{"formula": "rutile TiO2", "sg": "P42/mnm", "case": "Cr on Ti's site, charge -1, spin 3/2, about D2h symmetry, nucleus: O with 2 Ti at 1.91 Å and 1 Cr at 1.99 Å, 1.99 Å from the atom with the most spin, mean of 2 alike", "xc": "hybrid DFT (HSE06)", "net p spin on the atom (in its PAW sphere) [electrons]": -0.009}
{"formula": "β-ZrF4(100) with one added ZrF4 unit", "case": "reaction Zr(NMe2)2* + F* + Ga(NMe2)3(g) → Zr(NMe2)3* + GaF(NMe2)2(g) at the added Zr atom (originally bonded to 6 F), 1.54 nm² cell", "xc": "HSE06-D3(BJ)//r2SCAN+rVV10", "remark": "not checked against measurements; a state may be metastable", "reaction energy of the ligand's uptake [eV]": -0.35}
{"formula": "Al substituting for Si at the coincidence interface of Si-terminated NiSi2(111) with Ti-terminated TiN(111)", "case": "one solute atom per 0.88 nm², matched at 7:12 surface cells, rotated by 10.9°, TiN strained by -2.8% and -2.8%", "xc": "DFT (r2SCAN)", "remark": "this method missed its lab check; an idealized interface, with no sites tried inside the TiN; the conductor would break within itself first", "Rice-Wang change in the work of separation per solute atom (negative if embrittling) (solute on the NiSi2 fracture surface) [eV]": 0.10, "change in the work of separation per area (solute on the NiSi2 fracture surface) [J/m²]": 0.02}
{"formula": "low-cristobalite SiO2 (101) facet terminated by single silanols at 4.9/nm²", "case": "Mo atom (bonded to 5 Cl, and to O of the surface) of intact adsorbed MoCl5, θ = 0.61 nm⁻²", "xc": "r2SCAN+rVV10", "shortest bond length Mo-Cl [Å]": 2.22, "longest bond length Mo-Cl [Å]": 2.35, "bond length Mo-O (to the surface) [Å]": 2.28, "height above the adsorbate-free surface's top heavy atom [Å]": 1.8}
{"formula": "bare β-Si3N4(0001)", "case": "Ta atom (in C10H29N5Ta; bonded to 5 N, and to N of the surface) of reacted Ta(NMe2)5 (split into C8H23N4Ta (on N and Si), H (on N) and C2H6N (on Si)), coverage 0.67 per nm²", "xc": "r2SCAN+rVV10", "remark": "the surface is metastable, as it has a lower form; other products may be lower", "shortest bond length Ta-N [Å]": 1.99, "longest bond length Ta-N [Å]": 2.58, "bond length Ta-N (to the surface) [Å]": 2.55, "height above the adsorbate-free surface's top heavy atom [Å]": 2.0}
{"formula": "rock salt AlN with Li on 12.5% of the cation sites and P on 12.5% of the cation sites", "case": "stress-free, one quasi-random Al36Li6P6N48 cell", "xc": "DFT (PBEsol)", "remark": "the same calculation in r2SCAN+rVV10 missed its lab check", "energy relative to the wurtzite phase [meV per formula unit]": 112.5}
{"formula": "the transition state of the gas-phase ligand exchange Ir(EtCp)(CO)2 + AlCl3 → IrCl(CO)2 + Al(EtCp)Cl2", "case": "singlet path, step 1 of 2", "xc": "ωB97X-D3(BJ)", "Ir-C distance (bond that the reaction breaks) [Å]": 2.18, "Ir-C Mayer bond order (bond that the reaction breaks)": 1.93, "Al-Cl distance (bond that the reaction breaks) [Å]": 2.17, "Al-Cl Mayer bond order (bond that the reaction breaks)": 0.98, "Ir-Cl distance (bond that the reaction forms) [Å]": 3.00, "Ir-Cl Mayer bond order (bond that the reaction forms)": 0.12}
{"formula": "reaction intermediate of Rh(CH3)F5 + Al(CH3)3 → Rh(CH3)2F4 + Al(CH3)2F (ligand exchange, gas phase)", "case": "quartet, whose only reacting bonds are the old Al-C and the new Al-F, off the path", "xc": "r2SCAN-D4//ωB97X-D3(BJ)", "remark": "not checked against measurements; a species has a lower, rearranged form; a species is a high-lying quartet, not what would really form", "enthalpy at 298 K relative to the separated reactants [kJ/mol]": -388.0}
{"formula": "h-BN", "sg": "P6_3/mmc", "case": "vacancy–Mg defect pair (V(B)–Mg(B)), at the experimental lattice parameters, charge state -2", "xc": "DFT (r2SCAN)", "remark": "such values missed their lab check, which had only other elements", "initial-state B 1s binding-energy shift from the perfect crystal (one atom 3.6 Å from the defect's centre, the higher in value of 2 sorts there) [eV]": -2.07}
{"formula": "fluorinated α-Al2O3(0001), θ(F) = 15.3 nm⁻²", "case": "ligand transfer F* + AlCl(CH3)2 → CH3* + AlFCl(CH3), which hands CH3 to a top Al atom (originally bonded to 3 O and 3 F; already with 2 CH3 in place of as many F), 1.37 nm² surface cell", "xc": "RPBE//r2SCAN+rVV10", "remark": "not checked against measurements; a surface atom is also pulled from its site; other bonds change too", "reaction energy (from the separated reactants to the separated products) [eV]": 0.32, "reaction energy (from the separated reactants to the adsorbed products, before desorption) [eV]": 0.08, "desorption energy of the gaseous product [eV]": 0.24}
{"formula": "Ga-Zn-O in the amorphous phase (Ga:Zn at. ratio 1:1)", "case": "O atom (bonded to 2 Ga and 1 Zn; 2.16 Å from the defect) at interstitial H (charge +1; as a hydroxyl; nearest metals Ga at 2.4 Å, Zn at 2.6 Å, Ga at 2.7 Å, Zn at 2.9 Å and Ga at 3.1 Å)", "xc": "HSE06 on r2SCAN geometries", "remark": "such values missed their lab check; a learned potential made the glass; the sign means little, as η is near 1", "quadrupole coupling C_Q of ¹⁷O [MHz]": 3.16}
{"formula": "gas-phase oxidative addition Rh(EtCp) + SiHCl3 → RhH(SiCl3)(EtCp)", "xc": "ωB97M-V//ωB97X-D3(BJ)", "remark": "this method missed its lab check on transition metals' reaction enthalpies; an atom bridges the metal and another atom in the product", "reaction enthalpy at 298 K [kJ/mol]": -213.7, "Gibbs energy of reaction at 100 °C and 1 bar [kJ/mol]": -140.2, "Gibbs energy of reaction at 200 °C and 1 bar [kJ/mol]": -119.7, "Gibbs energy of reaction at 300 °C and 1 bar [kJ/mol]": -99.2, "Gibbs energy of reaction at 400 °C and 1 bar [kJ/mol]": -78.8}